{"formula": "Cu_5 cluster on the clean Ta-terminated θ-TaN(0001) surface", "case": "adsorbed without reacting with the surface", "xc": "RPBE", "remark": "the same calculation in r2SCAN+rVV10 missed its lab check; a larger cell may hold a lower, longer shape", "energy of the heaped or upright form less the flat-lying form [eV]": 1.15}
{"formula": "5-atom Mo nucleus on a Ru(0001) substrate", "case": "adsorbed without reacting with the surface", "xc": "RPBE", "remark": "the same calculation in r2SCAN+rVV10 missed its lab check", "energy of the heaped or upright form less the flat-lying form [eV]": 1.22}
{"formula": "a 2-atom Au cluster on Al(111)", "case": "unreacted with the surface", "xc": "DFT-PBEsol", "remark": "the same calculation in r2SCAN+rVV10 missed its lab check", "energy of the heaped or upright form less the flat-lying form [eV]": 1.71}
{"formula": "clean TiN(100) surface with an adsorbed In_3 cluster", "case": "adsorbed without reacting with the surface", "xc": "DFT-PBEsol", "remark": "the same calculation in r2SCAN+rVV10 missed its lab check", "energy of the heaped or upright form less the flat-lying form [eV]": 0.78}
{"formula": "clean NiAl(110) surface with an adsorbed Ag_3 cluster", "case": "adsorbed without reacting with the surface", "xc": "RPBE", "remark": "the same calculation in r2SCAN+rVV10 missed its lab check", "energy of the heaped or upright form less the flat-lying form [eV]": 0.54}
{"formula": "Pt_6/CH3–Si(111) (one CH3 on each top-layer Si atom)", "case": "adsorbed without reacting with the surface", "xc": "r2SCAN+rVV10", "remark": "this method missed its lab check; may include a change of the surface itself; a larger cell may hold a lower, longer shape; rests on an intact structure that is metastable against reacting with the surface", "energy of the heaped or upright form less the flat-lying form [eV]": -0.50}
{"formula": "cluster of 6 Pd atoms on the bare (0001) surface of α-Al2O3", "case": "adsorbed without reacting with the surface", "xc": "HSE06+D3(BJ)//r2SCAN+rVV10", "remark": "the same calculation in r2SCAN+rVV10 missed its lab check; the flat form isn't level", "energy of the heaped or upright form less the flat-lying form [eV]": 0.04}
{"formula": "5-atom Ag nucleus on a Cu(111) substrate", "case": "adsorbed without reacting with the surface", "xc": "DFT-PBEsol", "remark": "the same calculation in r2SCAN+rVV10 missed its lab check", "energy of the heaped or upright form less the flat-lying form [eV]": 0.48}
{"formula": "iridium cluster (2 atoms) on SiO2 (α-cristobalite, (101) surface, 4.9 Si-CH3 per nm²)", "case": "adsorbed without reacting with the surface", "xc": "r2SCAN+rVV10", "remark": "this method missed its lab check; rests on an intact structure that is metastable against reacting with the surface; the flat form isn't level", "energy of the heaped or upright form less the flat-lying form [eV]": -0.37}
{"formula": "Mo_5 on β-Si3N4(10-10) (4.5 NH2 nm⁻² and 4.5 NH nm⁻²)", "case": "adsorbed without reacting with the surface", "xc": "rev-vdW-DF2", "remark": "the same calculation in r2SCAN+rVV10 missed its lab check; the flat form isn't level", "energy of the heaped or upright form less the flat-lying form [eV]": -2.16}
{"formula": "Ti6/MoS2 monolayer, freestanding, with 1 in 16 top S atoms vacant", "case": "adsorbed without reacting with the surface", "xc": "HSE06+D3(BJ)//r2SCAN+rVV10", "remark": "the same calculation in r2SCAN+rVV10 missed its lab check; rests on an intact structure that is metastable against reacting with the surface; the flat form isn't level", "energy of the heaped or upright form less the flat-lying form [eV]": 0.00}
{"formula": "Rh_4/TiO2(110) (rutile, clean surface)", "case": "adsorbed without reacting with the surface", "xc": "rev-vdW-DF2", "remark": "the same calculation in r2SCAN+rVV10 missed its lab check; depends on the slab's thickness", "energy of the heaped or upright form less the flat-lying form [eV]": -0.07}
{"formula": "Ag_2 supported on non-terminated Ge(100) with a p(2×2) buckled-dimer structure", "case": "adsorbed without reacting with the surface", "xc": "r2SCAN+rVV10", "remark": "this method missed its lab check; an atom lies within the surface", "energy of the heaped or upright form less the flat-lying form [eV]": 0.69}
{"formula": "a 4-atom Ru cluster on bare monoclinic HfO2(-111)", "case": "unreacted with the surface", "xc": "rev-vdW-DF2", "remark": "the same calculation in r2SCAN+rVV10 missed its lab check", "energy of the heaped or upright form less the flat-lying form [eV]": 0.38}
{"formula": "4-atom Au nucleus on a W(110) substrate", "case": "adsorbed without reacting with the surface", "xc": "RPBE", "remark": "the same calculation in r2SCAN+rVV10 missed its lab check; a larger cell may hold a lower, longer shape", "energy of the heaped or upright form less the flat-lying form [eV]": 0.65}
{"formula": "4-atom Mo nucleus on a Ti(0001) substrate", "case": "adsorbed without reacting with the surface", "xc": "r2SCAN+rVV10", "remark": "this method missed its lab check; rests on an intact structure that is metastable against reacting with the surface; the slab's magnetism may be an artefact", "energy of the heaped or upright form less the flat-lying form [eV]": 1.48}
{"formula": "adsorbed gold cluster of 6 atoms on single-layer WS2", "case": "adsorbed without reacting with the surface", "xc": "r2SCAN+rVV10", "remark": "this method missed its lab check; the flat form isn't level", "energy of the heaped or upright form less the flat-lying form [eV]": -0.16}
{"formula": "clean TiC(100) surface with an adsorbed Cu_3 cluster", "case": "adsorbed without reacting with the surface", "xc": "r2SCAN+rVV10", "remark": "this method missed its lab check", "energy of the heaped or upright form less the flat-lying form [eV]": 0.37}
{"formula": "a 4-atom Ir cluster on Ir(111)", "case": "unreacted with the surface", "xc": "DFT-PBEsol", "remark": "the same calculation in r2SCAN+rVV10 missed its lab check; a larger cell may hold a lower, longer shape", "energy of the heaped or upright form less the flat-lying form [eV]": 0.44}
{"formula": "Cu2 supported on (2×1)-reconstructed Si0.5Ge0.5(100) with a single H bonded to each atom of every surface dimer", "case": "adsorbed without reacting with the surface", "xc": "DFT-PBEsol", "remark": "the same calculation in r2SCAN+rVV10 missed its lab check; an atom lies within the surface; rests on an intact structure that is metastable against reacting with the surface", "energy of the heaped or upright form less the flat-lying form [eV]": 0.27}
{"formula": "3-atom Ir nucleus on a Pt(111) substrate", "case": "adsorbed without reacting with the surface", "xc": "r2SCAN+rVV10", "remark": "this method missed its lab check; the program warned about an electronic state", "energy of the heaped or upright form less the flat-lying form [eV]": 1.12}
{"formula": "2-atom Cu cluster on bare hexagonal La2O3(0001)", "case": "adsorbed without reacting with the surface", "xc": "DFT-PBEsol", "remark": "the same calculation in r2SCAN+rVV10 missed its lab check", "energy of the heaped or upright form less the flat-lying form [eV]": 0.29}
{"formula": "a 4-atom Sb cluster on monolayer WSe2", "case": "unreacted with the surface", "xc": "DFT-PBEsol", "remark": "the same calculation in r2SCAN+rVV10 missed its lab check", "energy of the heaped or upright form less the flat-lying form [eV]": -1.87}
{"formula": "4-atom Rh cluster on single-layer hexagonal BN", "case": "adsorbed without reacting with the surface", "xc": "HSE06+D3(BJ)//r2SCAN+rVV10", "remark": "the same calculation in r2SCAN+rVV10 missed its lab check", "energy of the heaped or upright form less the flat-lying form [eV]": -0.46}